Crystal & System & Functional & Remark & Core-level Zn 2p binding-energy shift (relative to its element's mean in the defect-free film) [eV] \\
\hline
amorphous InGaZnO$_4$ & Zn atom (neighbours O at 1.93, 2.06, 2.11 and 2.44 Å; H at 1.71 Å; nearest metal Zn at 2.72 Å; 1.71 Å from the defect) at an O vacancy holding two H (charge 0; as two H on metals; the missing O was bonded to 2 In, 1 Ga and 1 Zn; nearest metals Ga at 2.1 Å, In at 2.2 Å, Zn at 2.3 Å, In at 2.5 Å and Zn at 3.2 Å) & r²SCAN ΔSCF & not checked against measurements; a learned potential made the glass & -0.43 \\